{"compound": "La-Zn-Ga compound LaZn5Ga7", "space_group": "C2, #5", "system": "neutral antisite lanthanum on the gallium sublattice (next to 7 Ga, 1 La and 6 Zn), 26-atom cell", "method": "GGA-PBEsol", "density of states within about 0.4 eV of the Fermi level [states/eV per atom]": 0.388}